Computed values

According to HSE06 hybrid DFT, Ca₃SnTe₄ in R3̄m has a calculated E_gap of 1.92 eV. According to r2SCAN meta-GGA, Na₃Pb₃Bi₂ in I4₁22 (no spin) has a calculated E_gap of 0.00 eV. At the r2SCAN meta-GGA level, Na₂PtHgBi₂ in Pmc2₁ (no spin) shows a calculated E_gap of 0.00 eV. According to HSE06 hybrid DFT, Sr₂CaBr₆ in Pnnm has a calculated E_gap of 5.82 eV. At the r2SCAN meta-GGA level, Ni3PbSbS2 in R-3m shows a calculated E_gap of 0.00 eV. According to r2SCAN meta-GGA, BaGa₂ in Imma has a calculated E_gap of 0.00 eV. According to HSE06 hybrid DFT, post-aragonite strontium carbonate has a calculated E_gap of 6.61 eV. At the HSEsol level, ScAlN₂ in I4₁/amd shows a calculated E_gap of 2.00 eV.